Crystal & Space group & Method & Product of resistivity and electron mean free path along the least favourable axis [×10⁻¹⁶ Ω m²] & Current spin polarization [%] \\
\hline
CoPt & I41/amd & DFT-r2SCAN & 8.89 & 25 \\